Calculated properties

According to HSE06, Nb8CuNi3 in C2/m has a DOS within ~0.4 eV of E$_{F}$ of 0.581 states/eV per atom.
At the LDA level, monoclinic VTa$_{5}$C$_{6}$ in C2/m, No. 12 shows a DOS within ~0.4 eV of E$_{F}$ of 0.385 states/eV per atom.
According to TM, monoclinic Ti$_{4}$CoNiAl$_{5}$ in Pm, No. 6 (-1% biaxial strain in the (010) plane) has a DOS within ~0.4 eV of E$_{F}$ of 0.591 states/eV per atom.
At the HSE06 level, tetragonal Ti$_{5}$Al$_{11}$ in P4mm, No. 99 (+1.2% uniaxial strain along [110]) shows a DOS within ~0.4 eV of E$_{F}$ of 0.307 states/eV per atom.
According to GGA-PBEsol, In5GaAl2N4As4 in Pm (on the lattice of In5GaAl2N4P4) has a DOS within ~0.4 eV of E$_{F}$ of 0.095 states/eV per atom.
According to r²SCAN, cubic Lu$_{2}$SbTe in Fd$\bar{3}$m, No. 227 (on the lattice of Y2SbTe) has a DOS within ~0.4 eV of E$_{F}$ of 0.369 states/eV per atom.
At the BEEF-vdW level, ZrTa2Fe3 in P4/mmm (spins ferromagnetic) shows a DOS within ~0.4 eV of E$_{F}$ of 0.793 states/eV per atom, a spin polarization ratio near the Fermi energy of 49.26 % and a maximum local spin moment of 1.034 Bohr magnetons.
At the GGA-PBEsol level, orthorhombic Ti$_{3}$NbSi$_{2}$ in Fmm2, No. 42 shows a DOS within ~0.4 eV of E$_{F}$ of 0.600 states/eV per atom.